First-principles data

* zinc-blende cadmium telluride (#216), +1% (110) biaxial strain, out-of-plane dimension fixed: PET-OMAD-S (machine-learned potential) energy relative to the unstrained cell 1.980 meV/atom, mean in-plane stress, positive in tension 0.909 GPa
* Ba₂ScTaO₆ (#123), +0.5% axial strain in the [100] direction: DFT-PBEsol energy relative to the unstrained cell 0.271 meV/atom, uniaxial stress, positive in tension 1.450 GPa
* TiCo₂Be (#225), +1.5% (110) biaxial strain: PET-OMat-S (machine-learned potential) energy relative to the unstrained cell 5.111 meV/atom, mean in-plane stress, positive in tension 4.847 GPa
* GeSc₂Se₂Te₂ (#119), -0.8% (001) biaxial strain: SevenNet-l3i5 (machine-learned potential) energy relative to the unstrained cell 1.354 meV/atom, mean in-plane stress, positive in tension -1.044 GPa
* GeSi₄ (#160), +3% axial strain in the [11-20] direction: SevenNet-l3i5 (machine-learned potential) energy relative to the unstrained cell 6.868 meV/atom, uniaxial stress, positive in tension 3.477 GPa
* SnMgO2, sheet, -3% uniaxial strain along a shortest lattice vector: PET-OMat-S+D3(BJ) (machine-learned potential) energy relative to the unstrained cell 3.784 meV/atom, uniaxial stress, positive in tension -0.992 N/m
* tantalum(V) oxide (Ta₂O₅) (#25), +1.5% shear deformation between [001] and [100]: PET-OMat-S (machine-learned potential) energy relative to the unstrained cell 0.619 meV/atom, shear stress 1.050 GPa
* ZrPtSi (Pnma), +1.8% shear strain between [001] and [010]: DFT-r2SCAN energy relative to the unstrained cell 1.956 meV/atom, shear stress 2.130 GPa
* Ta₆AgAl (#200), +0.75% (001) biaxial strain: EAM (force field) energy relative to the unstrained cell 1.996 meV/atom, mean in-plane stress, positive in tension 2.268 GPa
* Sc₂SeTe₂ (#187), +1% (0001) biaxial strain: DFT-PBE energy relative to the unstrained cell 2.623 meV/atom, mean in-plane stress, positive in tension 1.299 GPa
* SrCaSi (#62), -1% (001) biaxial strain: DFT-PBEsol energy relative to the unstrained cell 1.310 meV/atom, mean in-plane stress, positive in tension -0.682 GPa
* wurtzite boron phosphide (#186), +3% axial strain in the [11-20] direction: GFN1-xTB (tight binding) energy relative to the unstrained cell 10.83 meV/atom, uniaxial stress, positive in tension 9.458 GPa
* cubic rubidium manganese trifluoride, +1% axial strain in the [110] direction: CHGNet 0.3.0 (machine-learned potential) energy relative to the unstrained cell 0.311 meV/atom, uniaxial stress, positive in tension 0.614 GPa
* Hf3Ge2 (P4/mbm), -2% biaxial strain in the (110) plane: CHGNet 0.3.0 (machine-learned potential) energy relative to the unstrained cell 6.104 meV/atom, mean in-plane stress, positive in tension -2.696 GPa
* AlGa₂N₃ (#9), -1.5% axial strain in the [100] direction: PET-OMat-S (machine-learned potential) energy relative to the unstrained cell 2.350 meV/atom, uniaxial stress, positive in tension -4.379 GPa
* CuAu-ordered Ga₂AsSb, +2.4% (001) biaxial strain: r²SCAN+SOC energy relative to the unstrained cell 8.982 meV/atom, mean in-plane stress, positive in tension 2.230 GPa
* Mg₂WB₆ (#191), -1% (0001) biaxial strain: DFT-PBEsol (remark: doubtful) energy relative to the unstrained cell 3.690 meV/atom
* BaPb3 (R-3m), -2.25% biaxial strain in the (0001) plane: DFT-r2SCAN (remark: doubtful) energy relative to the unstrained cell 7.762 meV/atom
* Ag₃Ni₂In (#187), +2% (0001) biaxial strain, out-of-plane dimension fixed: DFT-PBEsol (remark: doubtful) energy relative to the unstrained cell 9.523 meV/atom
* rutile stannic oxide, -1.5% axial strain in the [001] direction: revPBE energy relative to the unstrained cell 2.486 meV/atom, uniaxial stress, positive in tension -4.056 GPa
* SnGeO₄ (#13), -2% (001) biaxial strain: PET-MAD-S 1.6 (machine-learned potential) energy relative to the unstrained cell 10.40 meV/atom, mean in-plane stress, positive in tension -8.303 GPa
* aluminum orthophosphate (AlPO₄) (#82), +1.2% axial strain in the [110] direction: MACE-MPA-0 (machine-learned potential) energy relative to the unstrained cell 0.320 meV/atom, uniaxial stress, positive in tension 0.529 GPa
* rock-salt LaAs (Fm-3m), -1.2% biaxial strain in the (001) plane: DFT-PBE energy relative to the unstrained cell 4.733 meV/atom, mean in-plane stress, positive in tension -2.146 GPa
* Sc₃CoBC₃ (#8), -1.5% axial strain in the [100] direction: PET-OMat-S (machine-learned potential) energy relative to the unstrained cell 2.240 meV/atom, uniaxial stress, positive in tension -4.127 GPa
* cubic perovskite BaMoO₃, -2% (110) biaxial strain: rev-vdW-DF2 energy relative to the unstrained cell 11.52 meV/atom, mean in-plane stress, positive in tension -7.066 GPa
* monoclinic barium bismuthate (#12), -1.2% (010) biaxial strain: DFT-r2SCAN energy relative to the unstrained cell 3.713 meV/atom, mean in-plane stress, positive in tension -2.806 GPa
* brizziite (sodium antimonate), +0.5% (0001) biaxial strain: DFT-r2SCAN energy relative to the unstrained cell 0.601 meV/atom, mean in-plane stress, positive in tension 1.594 GPa
* RbCd₄As₃ (#166), +2% (0001) biaxial strain, out-of-plane dimension fixed: DFT (LDA) energy relative to the unstrained cell 7.650 meV/atom, mean in-plane stress, positive in tension 2.317 GPa
* spinel Mg₂VO₄, +1.2% shear deformation between [001] and [110]: MACE-MPA-0 (machine-learned potential) energy relative to the unstrained cell 0.429 meV/atom, shear stress 1.048 GPa
* LiMg₆InO₈ (#123), +0.75% (110) biaxial strain: DFT-PBE energy relative to the unstrained cell 0.983 meV/atom, mean in-plane stress, positive in tension 2.352 GPa
* SrZn₂Sb₂ (#164), -1.5% axial strain in the [11-20] direction: SevenNet-l3i5 (machine-learned potential) energy relative to the unstrained cell 0.917 meV/atom, uniaxial stress, positive in tension -0.701 GPa
* MgZnO2 (P-4m2), -1% biaxial strain in the (001) plane: DFT-PBE energy relative to the unstrained cell 0.854 meV/atom, mean in-plane stress, positive in tension -1.052 GPa